{"formula": "CoBi2O6", "sg": "P-31m", "xc": "DFT (r2SCAN)", "remark": "doubtful: two programs disagree under PBEsol", "average nearest-neighbor distance [Å]": 2.119, "c-axis lattice parameter [Å]": 4.387, "average Bi-site bond length (6 nearest neighbors) [Å]": 2.131}
{"formula": "NaInP2Se3S3", "sg": "P1", "case": "on the lattice of NaAlP2Se3S3", "xc": "HSE06+D3", "average nearest-neighbor distance [Å]": 2.196, "average In-site bond length (6 nearest neighbors) [Å]": 2.684}
{"formula": "Sr3Ga3Ge2SbO14", "sg": "P321", "case": "+3% biaxial strain in the (0001) plane, other dimensions held", "xc": "DFT (r2SCAN)", "average nearest-neighbor distance [Å]": 1.911, "minimum distance from Ga to its nearest neighbors [Å]": 1.849, "maximum first-shell bond length around gallium [Å]": 1.889}
{"formula": "Sn4SSe2Te", "sg": "R3m", "case": "at the lattice parameters of Ge4SSe2Te", "xc": "DFT (r2SCAN)", "average nearest-neighbor distance [Å]": 2.869, "average distance from the Sn site to its first coordination shell [Å]": 2.881}
{"formula": "ZrPtSSe3", "sg": "Pm", "case": "at the lattice parameters of TiPtSSe3", "xc": "r2SCAN+D3(BJ)", "average nearest-neighbor distance [Å]": 2.484, "average Zr-site bond length (6 nearest neighbors) [Å]": 2.633}
{"formula": "HfSi", "sg": "Pnma", "case": "at the lattice parameters of TiSi", "xc": "DFT (r2SCAN)", "average nearest-neighbor distance [Å]": 2.464, "average Hf-site bond length (7 nearest neighbors) [Å]": 2.623}
{"formula": "ordered Mg0.5Hg0.5Te", "sg": "P3m1", "case": "at the lattice parameters of CdHgTe2", "xc": "DFT (r2SCAN)", "average nearest-neighbor distance [Å]": 2.836, "average Mg-site bond length (4 nearest neighbors) [Å]": 2.825}
{"formula": "La2SSeH2", "sg": "P-3m1", "case": "at the lattice parameters of Y2SSeH2", "xc": "DFT (r2SCAN)", "average nearest-neighbor distance [Å]": 2.433, "average La-site bond length (3 nearest neighbors) [Å]": 2.196}